WAlN2 (P63/mmc) by DFT-LDA -> N(E) within ~0.2 eV of EF 0.316 states/eV per atom
IrNiGe (Pmn21) by DFT (PBE) -> N(E) within ~0.4 eV of EF 0.568 states/eV per atom